Within LAK on r2SCAN geometries, an O atom (bonded to 2 In and 1 Ga; 3.74 Å from the defect) at interstitial H (charge +1; as a hydroxyl; nearest metals In at 2.3 Å, Zn at 2.4 Å, Zn at 2.4 Å, Ga at 2.7 Å and In at 2.8 Å) in amorphous phase of InGaZnO$_4$ (3 K/ps quench) (remark: such values missed their lab check; a learned potential made the glass; includes a lasting rearrangement of the glass) is found to have a quadrupole coupling C_Q of ¹⁷O of 3.61 MHz.